| compound | space group | system | functional | remark | result | experimental value |
|---|---|---|---|---|---|---|
| TaLaBa2O6 | R-3 | neutral native oxygen interstitial (O_i), 30-atom supercell | HSE06 | - | computed widest DOS gap near the Fermi level E_F 5.012 eV; computed energy gap between occupied and unoccupied states 5.012 eV | - |
| zircon-type ZrSiO4 | - | selenium on the silicon site (SeSi), substitution level 1/6 | r2SCAN | - | lattice parameter along the a axis 6.629 angstrom; unit cell dimension c 6.058 angstrom; average distance from the dopant site to its 4 nearest neighbors 1.817 angstrom; atomic volume change ΔΩ/Ω_0 1.157 % | - |
| InCuAgHf(110) surface | F-43m | slab thickness = 13.8 Å | r2SCAN+SOC | doubtful: the cells may differ in a second way, such as a distortion that only some of them made, so their differences needn't come from the stated change | DOS near E_F (about ±0.2 eV) 0.395 states/eV per atom | - |
| ZrMg(001) surface | P4/nmm | slab thickness = 9.5 Å | HSE06 | - | DOS near E_F (about ±0.2 eV) 0.954 states/eV per atom | - |
| RhRu3La2Si2P2 | C2 | - | r2SCAN | - | ρ 7.674 g cm⁻³; nearest-neighbor distance averaged over all atoms 2.521 angstrom; lattice parameter along the a axis 5.838 angstrom; unit cell dimension b 10.19 angstrom; unit cell dimension c 5.837 angstrom; angle β between the conventional lattice vectors a and c 90.08 ° | - |
| double perovskite La2LiSbO6(010) surface | - | slab thickness = 5.7 Å | vdW-DF-cx | - | ionization potential 5.23 eV | - |
| Co5Ir2(001) surface | C2/m | slab thickness = 11.2 Å | r2SCAN | doubtful: two programs disagree under PBEsol | DOS near E_F (about ±0.2 eV) 0.777 states/eV per atom | - |
| Ga2SiS | I-42d | - | vdW-DF2 | - | electron effective mass m* 0.05 m0 | - |
| MoNb2Ti(110) surface | Fm-3m | slab thickness = 9.1 Å | LDA | - | electron work function 4.65 eV | - |
| Hf4RhPd3 | Pm | Co substituting for Pd (site 2 of 3), 1 in 12 | PBEsol | - | ΔE_sub 0.58 eV | - |
| CuPSe | Pnma | zinc on the copper site (ZnCu), substitution level 1/8 | r2SCAN-L | doubtful: it includes the strain energy of another functional's geometry | ΔE_sub -0.38 eV | - |
| SnPt8 | I4/mmm | - | optPBE-vdW | - | ΔH_f -0.14 eV/atom | - |
| Sn2Cu2Pd(11-20) surface | P-6m2 | slab thickness = 6.6 Å | r2SCAN+SOC | - | computed energy band gap 0.00 eV | - |
| ilmenite-type nickel titanium oxide | - | magnesium on the nickel site (MgNi), substitution level 1/8 | DD-r2SCANH | not the ground state | computed widest DOS gap near the Fermi level E_F 3.684 eV; computed energy gap between occupied and unoccupied states 3.684 eV; total spin magnetic moment of the cell 14 μ_B; max. atomic spin moment m_s 1.721 μ_B | - |
| Cu3NiPt2 | C2/m | iron on the platinum site (FePt), substitution level 1/12 | r2SCAN | doubtful: the run may have ended in a false, metastable or unconverged electronic or spin state | spin polarisation near the Fermi level -8.37 %; total spin magnetic moment of the cell 3.707 μ_B | - |
| BiAu2Sr2 | - | slab model of the (110) surface, thickness: approx. 14 Å, indexing: ordered cell, substitution: Ba for outermost Sr | r2SCAN | doubtful | electron work function 1.86 eV | - |
| BiTi | P4/nmm | 2D sheet, 3-layer | r2SCAN+D3(BJ) | - | electron work function 4.36 eV | - |
| Ga6P3AsSb2 | P3m1 | neutral gallium vacancy (VGa) (site 1 of 6), 36-atom supercell | r2SCAN | - | computed energy gap between occupied and unoccupied states 0.000 eV | - |
| GaIn3AsSb3(11-20) surface | R3m | slab thickness = 4.5 Å | PBEsol | - | computed minimum direct band gap 1.355 eV | - |
| PtSSe | - | iodine on the selenium site (ISe) in a sheet, substitution level 1/12 | mBEEF | doubtful: it includes the strain energy of another functional's geometry | ΔE_sub 1.56 eV | - |
| CdHgS2 | P-4m2 | - | PET-OMat-S (machine-learned potential) | - | V/N 26.6 Å³ per atom | - |
| BeO | Pm-3n | neutral Be vacancy, 48-atom cell | HSE06 | - | computed widest DOS gap near the Fermi level E_F 4.791 eV; computed energy gap between occupied and unoccupied states 1.696 eV; total spin magnetic moment of the cell 2 μ_B; max. atomic spin moment m_s 0.382 μ_B | undoped BeO (P63mc): band gap 10.6 eV |
| CdCaPH | P63mc | lutetium on the calcium site (LuCa), substitution level 1/8 | PET-MAD-S 1.6 (machine-learned potential) | - | ΔE_sub 0.21 eV | - |
| CuPt2Ni3Co4 | Cm | - | PBEsol | - | ΔH_f 0.01 eV/atom | - |
| In3ZrHf3(0001) surface | P63/m | slab thickness = 12.5 Å | PBEsol | - | electron work function 4.22 eV | - |
| Al3In4AsSb6 | P1 | neutral antimony vacancy (VSb) (site 2 of 6), 28-atom cell, μ_i = μ_i(pure element) | r2SCAN+D4 | - | defect formation energy 3.08 eV | - |
| chalcopyrite silver gallium telluride | - | - | SOGGA11 | - | computed widest DOS gap near the Fermi level E_F 0.788 eV; computed energy gap between occupied and unoccupied states 0.788 eV | band gap 1.32 eV (chalcopyrite, direct) |
| GaAgAu2Ba | I-4m2 | - | PBEsol | - | lowest optical phonon frequency at Γ (imaginary shown as negative) 38.30 1/cm | - |
| TaCs2Br6 | P-3m1 | - | PET-OMat-S (machine-learned potential) | - | elastic modulus C44 0.65 GPa; ν_H 0.332; aggregate compressional wave velocity V_P 1.482 km s⁻¹; shear sound speed (polycrystalline) 0.743 km s⁻¹; θ_D from elastic constants 73.55 K | - |
| Al3In2ScN6 | Cm | cadmium on the aluminum site (CdAl) (site 2 of 3), substitution level 1/9 | r2SCAN | - | ΔE_sub 5.70 eV | - |
| CrMnCsF6 | P312 | - | rSCAN | - | max. atomic spin moment m_s 4.608 μ_B | - |
| CoAuK2O4(010) surface | Amm2 | slab thickness = 4.4 Å | HISS | - | ionization potential 5.18 eV | - |